We ran DD-PBE0 on HSE06 geometries on the (C_O–F_O) defect complex in α-alumina (charge 0, spin 1/2, about C1 symmetry, nucleus: Al with 4 O at 1.79 to 1.98 Å and 1 C at 1.93 Å, 1.93 Å from the atom with the most spin) and found that its e²qQ/h of ²⁷Al is -14.3 MHz and its integrated spin magnetization in the atom's Voronoi volume is 0.021 electrons.
When the (S_N–Zr_Al) defect complex in aluminum nitride (AlN) (charge +1, spin 1/2, about Cs symmetry, nucleus: Al with 3 N at 1.85 to 1.86 Å and 1 S at 2.20 Å, 3.75 Å from the atom with the most spin, mean of 2 alike) is calculated with DD-PBE0 on HSE06 geometries, the e²qQ/h of ²⁷Al is 12.6 MHz and the integrated spin magnetization in the atom's Voronoi volume is 0.006 electrons.